Relaxed structures from a DFT study of Be on Si's site at the 90° Shockley partial in Si (Fd-3m)

They can include metastable forms and reference structures, such as a clean host or a free molecule. Learned potentials proposed many of the starting structures, and made any amorphous part.

The defect in the dipole's cell (BeSi575), relaxed in r2SCAN:
576
Lattice="18.8433 -18.9121 -0.0004 21.0148 18.9121 -0.0003 0 0 15.3992" pbc="T T T"
Si 16.431 -13.016 0.03
Si 23.082 -12.992 0.042
Si 18.651 -12.221 0.029
Si 25.255 -12.157 0.038
Si 11.928 -9.86 0.023
Si 7.478 -6.655 0.047
Si 9.709 -5.788 0.042
Si 35.443 0.34 0.035
Si 35.296 2.719 0.048
Si 32.936 6.648 0.035
Si 26.257 9.057 0.002
Si 28.496 9.858 0.031
Si 15.168 12.163 0.045
Si 21.757 12.206 0.032
Si 17.341 12.989 0.033
Si 23.971 12.996 0.041
Si 21.002 -16.154 0.087
Si 16.509 -15.383 0.058
Si 9.7 -3.371 0.063
Si 31.769 -2.803 0.135
Si 5.067 -2.749 0.099
Si 37.798 -0.415 0.078
Si 8.648 2.898 0.126
Si 30.696 3.381 0.064
Si 4.336 3.567 0.093
Si 30.701 5.798 0.053
Si 17.243 15.338 0.081
Si 23.871 15.355 0.077
Si 19.409 16.159 0.067
Si 4.734 -0.394 0.248
Si 2.473 0.4 0.17
Si 9.094 0.62 0.527
Si 31.127 -0.541 0.575
Si 11.364 0.629 1.423
Si 28.96 -0.657 1.571
Si 15.75 -0.397 1.697
Si 26.403 -3.618 1.843
Si 13.154 -3.475 1.823
Si 19.902 -3.546 1.839
Si 28.605 -2.94 1.841
Si 15.455 -2.743 1.823
Si 22.138 -2.74 1.84
Si 22.391 -0.388 1.794
Si 18.014 0.391 1.766
Si 24.636 0.412 1.77
Si 18.288 2.74 1.824
Si 11.776 2.911 1.785
Si 20.525 3.544 1.84
Si 13.992 3.596 1.807
Si 14.053 5.935 1.849
Si 21.938 -9.856 1.919
Si 15.292 -9.846 1.922
Si 28.521 -9.796 1.875
Si 17.524 -9.061 1.914
Si 24.134 -9.051 1.914
Si 30.74 -6.789 1.882
Si 17.56 -6.697 1.877
Si 24.153 -6.711 1.881
Si 13.088 -5.857 1.876
Si 19.794 -5.906 1.874
Si 26.355 -5.947 1.865
Si 24.958 2.756 1.853
Si 27.252 3.5 1.869
Si 20.634 5.903 1.873
Si 27.33 5.875 1.902
Si 16.26 6.699 1.872
Si 22.866 6.696 1.885
Si 9.686 6.8 1.865
Si 16.282 9.043 1.912
Si 22.902 9.059 1.918
Si 11.906 9.808 1.878
Si 18.48 9.846 1.916
Si 25.132 9.846 1.931
Si 17.665 -16.156 1.986
Si 19.868 -15.363 1.997
Si 13.083 -13.028 1.962
Si 19.772 -13.006 1.959
Si 15.309 -12.219 1.952
Si 21.972 -12.21 1.958
Si 10.815 -9.03 1.951
Si 10.831 -6.623 1.954
Si 32.909 -5.965 1.964
Si 6.322 -5.886 1.976
Si 32.844 -3.624 2.034
Si 6.249 -3.514 2.009
Si 34.977 -2.759 2.007
Si 8.47 -2.649 2.023
Si 38.92 0.388 2.011
Si 31.931 2.668 2.025
Si 5.438 2.769 2.027
Si 34.158 3.51 1.985
Si 7.566 3.661 2.038
Si 7.507 5.993 1.969
Si 29.589 6.635 1.968
Si 29.608 9.038 1.961
Si 18.443 12.199 1.951
Si 25.11 12.217 1.96
Si 20.637 13.003 1.956
Si 20.529 15.361 1.991
Si 22.726 16.152 2.002
Si 1.351 -0.406 2.054
Si 34.54 -0.421 2.103
Si 5.81 0.422 2.191
Si 8.089 -0.311 2.384
Si 32.267 0.329 2.389
Si 12.38 -0.304 3.42
Si 28.01 0.313 3.528
Si 14.676 0.404 3.599
Si 12.03 -2.646 3.74
Si 19.081 -0.403 3.706
Si 25.731 -0.401 3.657
Si 21.331 0.407 3.725
Si 14.999 2.75 3.725
Si 10.773 3.759 3.736
Si 18.637 -9.846 3.845
Si 25.225 -9.828 3.844
Si 14.17 -9.052 3.843
Si 20.852 -9.053 3.84
Si 27.422 -9.052 3.804
Si 14.201 -6.67 3.806
Si 20.885 -6.695 3.805
Si 27.426 -6.733 3.793
Si 29.646 -6.056 3.798
Si 16.456 -5.905 3.798
Si 23.098 -5.892 3.802
Si 29.647 -3.752 3.778
Si 16.556 -3.542 3.756
Si 23.199 -3.535 3.771
Si 18.818 -2.754 3.762
Si 25.418 -2.748 3.76
Si 28.388 2.659 3.774
Si 21.605 2.757 3.768
Si 17.223 3.534 3.753
Si 23.863 3.551 3.781
Si 17.326 5.891 3.791
Si 23.969 5.912 3.811
Si 10.78 6.065 3.778
Si 12.999 6.741 3.78
Si 19.542 6.692 3.802
Si 26.222 6.684 3.828
Si 19.575 9.05 3.834
Si 13.003 9.061 3.804
Si 15.198 9.841 3.837
Si 21.789 9.847 3.845
Si 20.997 -16.155 3.927
Si 16.545 -15.355 3.913
Si 16.451 -12.994 3.882
Si 23.078 -12.995 3.889
Si 18.666 -12.207 3.88
Si 25.252 -12.161 3.887
Si 11.93 -9.853 3.875
Si 7.478 -6.652 3.898
Si 9.71 -5.788 3.892
Si 9.7 -3.371 3.912
Si 5.069 -2.747 3.941
Si 35.345 2.758 3.918
Si 30.721 3.383 3.926
Si 4.332 3.565 3.938
Si 30.713 5.798 3.901
Si 32.946 6.66 3.886
Si 26.255 9.062 3.856
Si 28.495 9.862 3.884
Si 15.166 12.179 3.882
Si 21.757 12.208 3.874
Si 17.343 13 3.877
Si 23.971 12.998 3.886
Si 17.243 15.353 3.919
Si 23.873 15.359 3.919
Si 19.418 16.161 3.924
Si 31.772 -2.873 3.984
Si 37.919 -0.397 3.982
Si 2.46 0.398 3.982
Si 35.654 0.399 3.994
Si 8.646 2.898 3.975
Si 4.725 -0.393 4.075
Si 31.327 -0.598 4.42
Si 9.092 0.62 4.376
Si 11.361 0.629 5.273
Si 29.073 -0.615 5.356
Si 15.751 -0.397 5.553
Si 22.421 -0.388 5.641
Si 18.015 0.391 5.628
Si 24.682 0.403 5.606
Si 11.775 2.912 5.636
Si 28.522 -9.797 5.726
Si 30.742 -6.786 5.731
Si 17.564 -6.693 5.729
Si 24.169 -6.694 5.731
Si 13.089 -5.855 5.727
Si 19.797 -5.902 5.727
Si 26.375 -5.925 5.715
Si 26.439 -3.588 5.687
Si 13.154 -3.474 5.674
Si 19.906 -3.543 5.693
Si 28.653 -2.899 5.68
Si 15.456 -2.743 5.675
Si 22.142 -2.737 5.694
Si 18.286 2.741 5.678
Si 24.976 2.751 5.696
Si 20.522 3.544 5.696
Si 27.277 3.487 5.706
Si 13.99 3.598 5.659
Si 14.052 5.938 5.702
Si 20.633 5.902 5.725
Si 27.339 5.867 5.746
Si 16.259 6.703 5.718
Si 22.864 6.698 5.739
Si 9.685 6.799 5.716
Si 11.906 9.81 5.729
Si 17.697 -16.14 5.842
Si 19.893 -15.348 5.849
Si 13.092 -13.014 5.815
Si 19.788 -12.993 5.81
Si 15.32 -12.21 5.804
Si 21.985 -12.198 5.809
Si 15.297 -9.839 5.773
Si 21.949 -9.844 5.77
Si 17.529 -9.056 5.766
Si 10.817 -9.025 5.802
Si 24.145 -9.038 5.765
Si 10.831 -6.62 5.805
Si 32.921 -5.977 5.819
Si 6.319 -5.881 5.824
Si 34.181 3.527 5.841
Si 7.505 5.992 5.819
Si 29.597 6.634 5.815
Si 16.283 9.048 5.755
Si 29.611 9.038 5.809
Si 22.9 9.062 5.768
Si 18.482 9.847 5.761
Si 25.13 9.85 5.783
Si 18.45 12.2 5.791
Si 25.108 12.221 5.81
Si 20.646 12.998 5.803
Si 20.547 15.353 5.835
Si 32.864 -3.644 5.888
Si 6.246 -3.509 5.858
Si 34.997 -2.762 5.854
Si 8.468 -2.647 5.871
Si 1.427 -0.4 5.911
Si 39.046 0.415 5.875
Si 31.963 2.656 5.881
Si 5.432 2.769 5.875
Si 7.562 3.66 5.886
Si 22.74 16.151 5.85
Si 34.629 -0.413 5.968
Si 5.794 0.42 6.032
Si 8.079 -0.31 6.228
Si 32.355 0.321 6.274
Si 12.374 -0.304 7.269
Si 28.091 0.319 7.362
Si 14.668 0.404 7.448
Si 25.792 -0.394 7.498
Si 27.437 -6.722 7.643
Si 29.655 -6.039 7.647
Si 16.459 -5.902 7.649
Si 29.669 -3.732 7.626
Si 16.56 -3.539 7.608
Si 23.219 -3.527 7.62
Si 18.823 -2.752 7.615
Si 25.444 -2.735 7.607
Si 12.028 -2.647 7.59
Si 19.103 -0.402 7.56
Si 21.368 0.403 7.58
Si 14.996 2.748 7.575
Si 28.412 2.667 7.622
Si 21.616 2.756 7.617
Si 17.219 3.538 7.603
Si 23.877 3.543 7.628
Si 10.771 3.761 7.586
Si 17.324 5.895 7.64
Si 10.779 6.067 7.63
Si 12.997 6.747 7.632
Si 16.465 -12.982 7.733
Si 23.083 -12.989 7.742
Si 18.678 -12.197 7.731
Si 25.257 -12.155 7.739
Si 11.934 -9.846 7.726
Si 18.645 -9.838 7.695
Si 25.231 -9.82 7.695
Si 14.174 -9.047 7.694
Si 20.86 -9.045 7.691
Si 27.428 -9.043 7.654
Si 14.203 -6.666 7.657
Si 20.895 -6.687 7.656
Si 7.475 -6.649 7.745
Si 23.11 -5.883 7.653
Si 9.708 -5.786 7.741
Si 30.724 5.803 7.749
Si 23.974 5.907 7.659
Si 19.541 6.692 7.65
Si 26.227 6.676 7.674
Si 32.956 6.667 7.739
Si 19.576 9.048 7.68
Si 13.002 9.071 7.658
Si 26.257 9.058 7.703
Si 15.204 9.832 7.687
Si 21.789 9.847 7.696
Si 28.493 9.866 7.729
Si 15.182 12.165 7.731
Si 21.76 12.207 7.726
Si 17.358 12.988 7.721
Si 23.973 12.998 7.739
Si 21.005 -16.15 7.785
Si 16.568 -15.34 7.765
Si 9.697 -3.369 7.762
Si 31.805 -2.886 7.842
Si 5.071 -2.746 7.796
Si 38.015 -0.393 7.803
Si 35.795 0.426 7.791
Si 35.376 2.77 7.766
Si 8.643 2.9 7.825
Si 30.744 3.386 7.773
Si 4.338 3.569 7.793
Si 17.271 15.338 7.754
Si 23.876 15.358 7.773
Si 19.442 16.155 7.763
Si 4.741 -0.39 7.94
Si 2.487 0.405 7.855
Si 9.083 0.62 8.225
Si 31.398 -0.612 8.309
Si 11.355 0.627 9.122
Si 29.141 -0.593 9.223
Si 15.747 -0.397 9.397
Si 26.463 -3.573 9.538
Si 13.152 -3.473 9.524
Si 19.917 -3.539 9.543
Si 28.678 -2.869 9.53
Si 15.453 -2.742 9.524
Si 22.159 -2.733 9.543
Si 22.471 -0.387 9.499
Si 18.01 0.393 9.466
Si 24.76 0.396 9.473
Si 18.288 2.743 9.524
Si 24.989 2.749 9.547
Si 11.772 2.909 9.485
Si 20.525 3.547 9.541
Si 13.988 3.595 9.507
Si 14.052 5.934 9.549
Si 15.302 -9.833 9.624
Si 21.953 -9.841 9.622
Si 28.527 -9.785 9.578
Si 17.533 -9.051 9.616
Si 24.151 -9.031 9.616
Si 30.748 -6.755 9.589
Si 17.569 -6.688 9.579
Si 24.18 -6.686 9.582
Si 13.088 -5.855 9.577
Si 19.804 -5.898 9.576
Si 26.387 -5.911 9.566
Si 27.284 3.48 9.556
Si 20.633 5.906 9.573
Si 27.342 5.863 9.594
Si 16.258 6.701 9.571
Si 22.866 6.698 9.586
Si 9.688 6.808 9.567
Si 16.283 9.045 9.609
Si 22.901 9.061 9.618
Si 11.907 9.833 9.584
Si 18.485 9.837 9.609
Si 25.132 9.847 9.631
Si 18.455 12.185 9.637
Si 17.694 -16.143 9.701
Si 19.892 -15.349 9.705
Si 13.106 -13.006 9.666
Si 19.787 -12.992 9.664
Si 15.329 -12.202 9.655
Si 21.986 -12.195 9.662
Si 10.816 -9.024 9.652
Si 10.83 -6.619 9.655
Si 32.941 -5.986 9.667
Si 6.32 -5.884 9.676
Si 32.902 -3.658 9.738
Si 6.246 -3.511 9.711
Si 35.032 -2.77 9.677
Si 8.467 -2.647 9.724
Si 34.799 -0.4 9.714
Si 39.045 0.41 9.747
Si 31.991 2.685 9.73
Si 5.437 2.772 9.73
Si 34.205 3.536 9.692
Si 7.566 3.665 9.739
Si 7.51 5.998 9.671
Si 29.594 6.643 9.653
Si 29.609 9.045 9.653
Si 25.109 12.219 9.661
Si 20.648 12.995 9.655
Si 20.547 15.35 9.688
Si 22.742 16.15 9.705
Si 1.429 -0.4 9.776
Si 5.801 0.424 9.897
Si 32.597 0.379 10.027
Si 8.082 -0.31 10.086
Si 12.374 -0.304 11.118
Si 28.247 0.304 11.294
Si 14.669 0.404 11.296
Si 12.027 -2.646 11.44
Si 19.092 -0.401 11.395
Si 25.881 -0.401 11.383
Si 21.35 0.405 11.404
Si 14.997 2.748 11.423
Si 10.772 3.759 11.436
Si 18.641 -9.844 11.546
Si 25.243 -9.805 11.545
Si 14.171 -9.05 11.544
Si 20.857 -9.048 11.541
Si 27.442 -9.015 11.504
Si 14.202 -6.668 11.506
Si 20.896 -6.688 11.506
Si 27.464 -6.684 11.495
Si 29.681 -5.959 11.504
Si 16.456 -5.904 11.497
Si 23.114 -5.881 11.503
Si 29.714 -3.622 11.498
Si 16.558 -3.54 11.454
Si 23.23 -3.524 11.471
Si 18.82 -2.752 11.458
Si 25.462 -2.732 11.461
Si 28.425 2.672 11.473
Si 21.615 2.757 11.461
Si 17.221 3.537 11.451
Si 23.877 3.545 11.471
Si 17.325 5.894 11.491
Si 23.974 5.908 11.506
Si 10.779 6.065 11.478
Si 12.998 6.742 11.478
Si 19.541 6.694 11.502
Si 26.228 6.675 11.522
Si 13.003 9.063 11.502
Si 19.575 9.051 11.536
Si 15.202 9.832 11.542
Si 21.789 9.846 11.546
Si 21.006 -16.15 11.639
Si 16.547 -15.358 11.622
Si 16.452 -12.996 11.587
Si 23.088 -12.984 11.592
Si 18.668 -12.205 11.584
Si 25.262 -12.144 11.589
Si 11.933 -9.848 11.575
Si 7.476 -6.653 11.597
Si 9.708 -5.787 11.592
Si 9.697 -3.37 11.613
Si 5.069 -2.747 11.649
Si 35.35 2.739 11.633
Si 30.729 3.413 11.613
Si 4.34 3.573 11.645
Si 30.718 5.819 11.581
Si 32.949 6.665 11.583
Si 26.257 9.056 11.553
Si 28.495 9.861 11.581
Si 15.176 12.165 11.594
Si 21.758 12.206 11.579
Si 17.36 12.967 11.565
Si 23.972 12.997 11.591
Si 17.269 15.307 11.589
Si 23.873 15.357 11.628
Si 19.437 16.144 11.621
Si 31.884 -2.813 11.676
Si 38.002 -0.41 11.679
Si 2.474 0.403 11.723
Si 35.769 0.387 11.668
Si 8.645 2.898 11.676
Si 4.734 -0.392 11.798
Si 9.088 0.62 12.078
Si 32.25 -0.52 12.184
Si 11.36 0.628 12.973
Si 15.749 -0.397 13.245
Si 29.181 -0.528 13.306
Si 22.427 -0.389 13.32
Si 18.013 0.392 13.312
Si 24.693 0.4 13.277
Si 11.775 2.91 13.335
Si 28.522 -9.794 13.424
Si 30.738 -6.78 13.426
Si 17.557 -6.703 13.427
Si 24.184 -6.68 13.431
Si 13.088 -5.856 13.426
Si 19.792 -5.908 13.423
Si 26.393 -5.897 13.418
Si 26.475 -3.553 13.398
Si 13.153 -3.474 13.373
Si 19.905 -3.547 13.386
Si 28.697 -2.826 13.428
Si 15.454 -2.743 13.372
Si 22.143 -2.739 13.384
Si 34.49 -0.563 13.395
Si 18.288 2.742 13.372
Si 24.979 2.747 13.39
Si 20.525 3.546 13.388
Si 27.279 3.478 13.404
Si 13.991 3.595 13.356
Si 14.053 5.935 13.398
Si 20.633 5.904 13.423
Si 27.34 5.86 13.443
Si 16.26 6.7 13.421
Si 22.866 6.697 13.434
Si 9.685 6.801 13.414
Si 11.903 9.814 13.423
Si 13.052 -13.072 13.509
Si 19.784 -12.997 13.513
Si 15.286 -12.244 13.502
Si 21.983 -12.197 13.511
Si 15.281 -9.863 13.472
Si 21.954 -9.841 13.47
Si 17.516 -9.071 13.465
Si 10.815 -9.027 13.502
Si 24.152 -9.027 13.465
Si 10.83 -6.621 13.505
Si 32.917 -5.991 13.53
Si 6.32 -5.885 13.527
Si 35.025 -2.844 13.522
Si 34.09 3.441 13.531
Si 7.507 5.994 13.519
Si 29.597 6.631 13.508
Si 16.283 9.044 13.462
Si 29.609 9.035 13.505
Si 22.901 9.061 13.468
Si 18.481 9.846 13.466
Si 25.132 9.847 13.48
Si 18.446 12.199 13.502
Si 25.109 12.217 13.511
Si 20.643 12.994 13.51
Si 20.537 15.348 13.547
Si 17.686 -16.151 13.551
Si 19.885 -15.353 13.555
Si 32.859 -3.661 13.612
Si 6.246 -3.513 13.562
Si 8.468 -2.648 13.574
Si 1.401 -0.405 13.643
Si 39 0.4 13.625
Si 31.842 2.565 13.554
Si 5.436 2.769 13.58
Si 7.565 3.662 13.588
Si 22.732 16.149 13.559
Si 5.801 0.421 13.748
Si 8.084 -0.31 13.936
Be 31.211 0.412 13.952
Si 12.379 -0.305 14.968
Si 14.673 0.404 15.145
Si 19.09 -0.403 15.244
Si 25.675 -0.396 15.225
Si 27.929 0.328 15.151
Si 27.433 -6.723 15.344
Si 29.654 -6.049 15.347
Si 16.454 -5.907 15.346
Si 23.097 -5.895 15.349
Si 29.671 -3.742 15.349
Si 16.557 -3.542 15.303
Si 23.199 -3.54 15.315
Si 18.819 -2.754 15.307
Si 25.418 -2.745 15.311
Si 12.029 -2.647 15.289
Si 21.347 0.405 15.253
Si 14.999 2.748 15.273
Si 21.612 2.756 15.311
Si 17.222 3.536 15.301
Si 23.872 3.545 15.319
Si 10.773 3.76 15.285
Si 17.326 5.892 15.341
Si 10.779 6.065 15.327
Si 12.998 6.742 15.327
Si 13.001 9.063 15.35
Si 18.63 -9.857 15.393
Si 25.229 -9.822 15.394
Si 14.166 -9.057 15.392
Si 20.846 -9.06 15.388
Si 27.426 -9.045 15.352
Si 14.2 -6.673 15.355
Si 20.882 -6.7 15.352
Si 28.363 2.666 15.35
Si 23.973 5.908 15.355
Si 19.541 6.693 15.352
Si 26.227 6.676 15.37
Si 19.574 9.051 15.386
Si 15.199 9.829 15.393
Si 21.788 9.846 15.397
